DFT results

With PBEsol, we obtain for C11b Cr2Al (I4/mmm) (+2% uniaxial strain along [100]) a lowest optical phonon at the zone centre (negative if imaginary) of 214.6 cm⁻¹.
With HSE06, we obtain for Li2Ta2SeS3 (P3m1) (-0.75% uniaxial strain along [1-100]) a theoretical smallest direct gap of 1.789 eV.
Calculations on Al6ZrSn (Amm2) with r2SCAN yield a density of 4.290 g/cm³, a mean distance to the nearest neighbour of 2.805 Å, a lattice constant a of 4.975 Å, a lattice constant b of 5.836 Å, a lattice constant c of 9.913 Å and a mean distance from the Al site to its 12 nearest neighbours of 2.943 Å.
With r2SCAN+rVV10, we obtain for MgZn5S2Te4 (Cm) a volume of 25.6 Å³ per atom.
With rev-vdW-DF2, we obtain for TaNb5AsBi5 (Imm2) a density of states within about 0.4 eV of the Fermi level of 0.440 states/eV per atom.
Calculations on ZnGaPO (Pca21) with PBEsol yield a volume of 15.5 Å³ per atom.
Calculations on BiSbV2O8 (P2) ((100) plane strained biaxially by +4.5%) with r2SCAN yield an energy relative to the unstrained cell of 10.79 meV/atom and a mean in-plane stress, positive in tension of 2.066 GPa.
With r2SCAN, we obtain for Ta4GeSn3 (Cm) a volume of 19.2 Å³ per atom.
Calculations on Mg2ZrSO3 (Cm) with MACE-MPA-0 (machine-learned potential) yield a volume of 15.3 Å³ per atom.
Calculations on Co3Ag3O4 (R-3m) with r2SCAN (remark: not the ground state) yield a lowest optical phonon at the zone centre (negative if imaginary) of 18.19 cm⁻¹.
Calculations on SrPbF6 (P312) with PBEsol yield a formation energy of -2.69 eV per atom.
With vdW-DF2, we obtain for Na3Sr3P2Sb (P-62m) a volume of 28.9 Å³ per atom.
With r2SCAN, we obtain for Cd4HgSeTe4 (I-4) a formation energy of -0.53 eV per atom.
With vdW-DF2, we obtain for CsNdO2 (R-3m) (8 GPa) (remark: doubtful: the cell isn't fully relaxed) a magnetic moment of 0.75 μB per atom.
Calculations on NiCu2 (I4/mmm) (uniaxially strained by -2.4% along [110]) with r2SCAN (remark: without LO-TO splitting) yield a highest zone-center phonon of 258 cm⁻¹.
Calculations on Li3Sb (Fm-3m) (under biaxial strain of +3% in the (001) plane, other dimensions fixed) with r2SCAN yield an energy relative to the unstrained cell of 6.374 meV/atom and a mean in-plane stress, positive in tension of 1.917 GPa.
With r2SCAN+SOC, we obtain for In2B4As3Sb3 (P3m1) a formation energy of 0.20 eV per atom.
Calculations on YAgTe2 (P-421m) with r2SCAN+D3(BJ) yield a theoretical smallest direct gap of 1.120 eV.
Calculations on K6OTe2 (P-3m1) with PET-OMat-S (machine-learned potential) yield a volume of 33.8 Å³ per atom.
With LDA, we obtain for ordered BeSe0.25Te0.75 (P-4m2) (2 GPa) a volume of 19.6 Å³ per atom.
Calculations on Be2Zn2TeS3 (Cm) with r2SCAN (remark: without LO-TO splitting) yield a highest zone-center phonon of 548 cm⁻¹.
With MS-PBEl, we obtain for TiVCr4 (F-43m) a formation energy of 0.08 eV per atom.
Calculations on ScAlPAs (R3m) (+1% biaxial strain in the (11-20) plane, other dimensions held) with HSE06 yield a theoretical smallest direct gap of 2.208 eV.
Calculations on Y2IrSi (Amm2) with MACE-MPA-0 (machine-learned potential) yield a formation energy of -0.87 eV per atom.